Computed values

| Compound | Symmetry | System | Functional | Result |
|---|---|---|---|---|
| Nb4N5 | I4/m | +1.6% biaxial strain in the (001) plane | DFT (PBEsol) | lowest zone-center optical phonon frequency (negative if imaginary) 112.5 cm^-1 |
| IrRh3Cu | Cm | - | r2SCAN+D3(BJ) | electronic density of states near the Fermi level (within about 0.4 eV) 1.081 states/eV per atom |
| Pt8Sn | I4/mmm | - | r2SCAN meta-GGA | electronic density of states near the Fermi level (within about 0.2 eV) 0.952 states/eV per atom |
| SrLaSi4 | I-4m2 | - | PET-MAD-S 1.6 (machine-learned potential) | formation enthalpy -0.58 eV/atom |